DFT results

β-Si₃N₄(0001) with 6.0 × 10¹⁴ cm⁻² OH and 6.0 × 10¹⁴ cm⁻² NH, ethanol adsorbed, at a gas pressure of 10 Pa, in a 1.50 nm² simulation cell | transition-state theory on optB88-vdW//r²SCAN+rVV10 (remark: not checked against measurements; the slab has a lower form) | log10 of the equilibrium site occupancy (fraction of sites) by the intact molecule at 250 °C, neglecting reactions: -5.2
amorphous SiO₂ film surface with an areal OH density of 4.1/nm², tetrakis(dimethylamido)zirconium adsorbed, at a gas pressure of 10 Pa, in a 1.45 nm² simulation cell | transition-state theory on r²SCAN+rVV10 (remark: not checked against measurements; one patch of a glass that a learned potential made; the slab has a lower form) | log10 of the equilibrium site occupancy (fraction of sites) by the intact molecule at 250 °C, neglecting reactions: -4.5
W (110), bare, HfCl4 adsorbed on a full inhibitor layer of benzaldehyde (bound by benzaldehyde → C7H5O* + ½ H2; 2.0 per nm²), at a gas pressure of 10 Pa, in a 1.48 nm² simulation cell | transition-state theory on r²SCAN+rVV10 (remark: not checked against measurements; the inhibitors move aside, over an unknown barrier; with estimated vibrations) | log10 of the equilibrium site occupancy (fraction of sites) by the intact molecule at 250 °C, neglecting reactions: -0.1
Mo (110), bare, MoO2Cl2 adsorbed on a full inhibitor layer of trimethoxy(propyl)silane (bound by Si(nPr)(OMe)3 → SiC5H13O2* + CH2O* + ½ H2; 2.0 per nm²), at a gas pressure of 10 Pa, in a 1.54 nm² simulation cell | transition-state theory on optB88-vdW//r²SCAN+rVV10 (remark: not checked against measurements; it binds more strongly between the inhibitors; the adsorbed precursor is ionized, so this holds only at about one per cell; with estimated vibrations) | log10 of the equilibrium site occupancy (fraction of sites) by the intact molecule at 400 °C, neglecting reactions: -4.5